{"formula": "Sr₅Sn₂As₆", "sg": "Pbam", "xc": "r2SCANh", "formation energy [eV/atom]": -1.10}
{"formula": "NaCdSbS₄", "sg": "I4̄", "xc": "r2SCAN meta-GGA", "formation energy [eV/atom]": -0.61}